Simulation summary

[r2SCAN+rVV10] Mg5CdPb6O12 [I4mm]: volume = 17.6 Å³/atom